Simulation summary

Q: What does r2SCAN ΔSCF give for an O atom (neighbours In at 2.11 Å (which has 5 O), In at 2.14 Å (6 O), In at 2.18 Å (6 O), In at 2.31 Å (4 O); 2.59 Å from the defect) at an O vacancy (charge 0; the missing O was bonded to 4 In; nearest metals In at 1.9 Å, In at 2.0 Å, In at 2.6 Å, In at 2.6 Å and In at 3.6 Å) in amorphous In-Ga-Zn oxide (In:Ga:Zn = 3:1:1) (remark: not checked against measurements; a learned potential made the glass)?
A: The XPS chemical shift ΔE_b of the O 1s level relative to its mean in the defect-free film is 0.17 eV.

Q: What does PBEsol ΔSCF on r2SCAN geometries give for N on O's site next to interstitial H in HfSiO4 [I41/amd] (charge 0, atom: O with 1 Si at 1.63 Å and 2 Hf at 2.14 to 2.29 Å, 2.1 Å from the defect) (remark: such values missed their lab check)?
A: The ΔBE(O 1s) vs. defect-free bulk is 0.10 eV.

Task: estimate the HSE06 ΔSCF result for an O atom (bonded to 1 B at 1.37 Å and 1 Si at 1.68 Å with an angle of 150°; bonded to the added B; 0.7 Å into the amorphous Si4O5N2 from the interface) at a Si dangling bond (backed by two N and one O) with B in place of the Si (charge 0; 1.6 Å into the amorphous Si4O5N2 from the interface) in a stack of Si4O5N2 on (001)-oriented Si (remark: atoms' shifts narrowly missed their lab check; one small model of the interface).
Answer: ΔBE (O 1s, same atom, with defect minus without) 0.35 eV

Q: What does HSE06 ΔSCF give for an O atom (bonded to 2 Si at 1.62 to 1.64 Å with an angle of 142°; 3.5 Å from the defect's centre; 1.4 Å into the amorphous SiO2 from the interface) at a Si dangling bond (backed by three Si, a model of the Pb1 centre) (charge +1; 1.4 Å into the Si from the interface) in a stack of SiO2 on Si(001) (model 2) (remark: atoms' shifts narrowly missed their lab check; one small model of the interface)?
A: The ΔBE (O 1s, same atom, with defect minus without) is 0.50 eV.

Q: What does HSE06 ΔSCF on r2SCAN+rVV10 geometries give for an O atom (in C6H18N3O3Zr; bonded to C and O) of the adsorbed product of the step O-Zr(NMe2)3* + O3 → O-Zr(NMe2)2(NMeCH2-OOOH)* (earlier: Zr(NMe2)4 binds at O-H and loses NMe2 as HNMe2) on hydroxylated monoclinic ZrO2(-111), with 4.5 bridging OH per nm² (coverage 0.75 per nm²) (remark: not checked against measurements; the product may have lower forms; less sure, as electrons probably drifted into a level that the hole pulls down)?
A: The ΔBE(O 1s) vs. O bonded to O in O3(g) is -3.29 eV.

Task: estimate the r2SCAN ΔSCF result for a hydroxyl's O at an O vacancy holding two H (charge +2) in a-InGaZnO4 (cooling rate 3 K/ps) (remark: a learned potential made the glass; without the cell's charged background, about 0.2 eV higher per unit of positive charge; some sites include a lasting rearrangement of the glass).
Answer: ΔE_B(O 1s) relative to the O average in the defect-free film (mean of 7 sites) 1.40 eV, lowest O 1s core-level shift among 7 sites, relative to the mean O 1s binding energy of the defect-free film 0.65 eV and shift in O 1s core-electron binding energy (ΔCEBE) from the O average of the film without defects, maximum of 7 sites 1.95 eV

Task: estimate the r2SCAN ΔSCF result for an O atom (of a hydroxyl; neighbours Zn at 2.04 Å (which has 4 O), Zn at 2.06 Å (3 O), Zn at 2.10 Å (5 O); H at 0.970 Å; 0.97 Å from the defect) at interstitial H (charge -1; as a hydroxyl; nearest metals Zn at 2.5 Å, Zn at 2.5 Å, Zn at 2.6 Å, Zn at 2.6 Å and In at 2.7 Å) in amorphous In-Zn oxide (In:Zn = 1:2) (remark: a learned potential made the glass; it may ionize in a larger cell; metals trap two of the electrons, and in HSE06 such forms are almost never as stable as charge +1; without the cell's charged background, about 0.2 eV higher per unit of positive charge).
Answer: XPS chemical shift ΔE_b of the O 1s level relative to its mean in the defect-free film 1.44 eV

Task: estimate the HSE06 ΔSCF on r2SCAN geometries result for an O atom (of a hydroxyl; neighbours In at 2.20 Å (which has 6 O), In at 2.21 Å (5 O), In at 2.36 Å (5 O); H at 0.989 Å; 0.99 Å from the defect) at interstitial H (charge -1; as a hydroxyl; nearest metals In at 2.2 Å, In at 2.4 Å, In at 2.5 Å, In at 3.0 Å and In at 3.4 Å) in In2O3 in the amorphous phase (remark: a learned potential made the glass; it may ionize in a larger cell; metals trap two of the electrons, and in HSE06 such forms are almost never as stable as charge +1; without the cell's charged background, about 0.2 eV higher per unit of positive charge).
Answer: XPS chemical shift ΔE_b of the O 1s level relative to its mean in the defect-free film 1.23 eV

Q: What does r2SCAN ΔSCF give for Si on Hf's site in monoclinic HfO2 [P21/c] (charge 0, atom: O with 3 Hf at 2.06 to 2.16 Å, 2.8 Å from the defect) (remark: such values missed their lab check)?
A: The O 1s core-level shift relative to the same site in the perfect crystal is -0.79 eV, the O 1s XPS chemical shift vs. the mean of all oxygen sites in the defect-free crystal is -0.55 eV, the O 1s BE shift due to initial-state effects, relative to the same lattice site in the pristine bulk is -0.70 eV and the screening contribution to the O 1s binding-energy shift with respect to the corresponding site in the pristine crystal is -0.09 eV.

Task: estimate the HSE06 ΔSCF on HSE06+D3(BJ) geometries result for an O atom (bonded to 5 Hf at 2.13 to 2.79 Å; 2.3 Å from the defect's centre; 6.1 Å into the amorphous HfO2 from the interface) at an O vacancy (charge +2; 6.1 Å into the amorphous HfO2 from the interface) in a stack of amorphous HfO2 on monolayer MoS2 (remark: atoms' shifts narrowly missed their lab check; one small model of the interface; includes a wider rearrangement of the stack).
Answer: ΔBE (O 1s, same atom, with defect minus without) 0.48 eV

Task: estimate the LAK ΔSCF on r2SCAN geometries result for an O atom (neighbours Zn at 2.00 Å (which has 4 O), In at 2.17 Å (5 O), In at 2.27 Å (5 O), In at 2.28 Å (5 O); 2.82 Å from the defect) at an O vacancy (charge +2; the missing O was bonded to 1 In, 1 Ga and 2 Zn; nearest metals Zn at 1.8 Å, In at 2.3 Å, Zn at 2.5 Å, Zn at 3.0 Å and Ga at 3.1 Å) in amorphous multicomponent oxide with In, Ga and Zn cations in a mole ratio of 1:1:2 (remark: not checked against measurements; a learned potential made the glass; includes a lasting rearrangement of the glass; without the cell's charged background, about 0.2 eV higher per unit of positive charge).
Answer: XPS chemical shift ΔE_b of the O 1s level relative to its mean in the defect-free film -0.39 eV

Q: What does PBEsol ΔSCF on r2SCAN geometries give for the complex formed by an oxygen self-interstitial and silicon at the aluminum position in alpha-Al2O3 [No. 167] (charge +1, atom: O with 1 O at 1.42 Å, 1 Si at 1.65 Å and 1 Al at 2.19 Å, part of the defect) (remark: such values missed their lab check)?
A: The ΔBE(O 1s) vs. defect-free bulk is 1.88 eV.